Calculated properties

aluminum nitride AlN, Sc(Al)–B(Al), charge +1, spin 1/2, about Cs symmetry, nucleus: Al with 4 N at 1.87 to 1.93 Å, 1.93 Å from the atom with the most spin by r2SCAN on HSE06 geometries (remark: the isotropic part lacks core polarization) => isotropic hyperfine parameter a for ²⁷Al -24.2 MHz, ²⁷Al dipolar hyperfine coupling b (A∥ = a_iso + 2b) 0.97 MHz
α-Al2O3 [R-3c], Hf on Al's site next to Hf on Al's site, charge -1, spin 1/2, about Ci symmetry, nucleus: Al with 6 O at 1.84 to 2.00 Å, 2.91 Å from the atom with the most spin, mean of 2 alike by r2SCAN on HSE06 geometries (remark: the isotropic part lacks core polarization) => isotropic hyperfine parameter a for ²⁷Al 9.24 MHz, ²⁷Al dipolar hyperfine coupling b (A∥ = a_iso + 2b) 0.38 MHz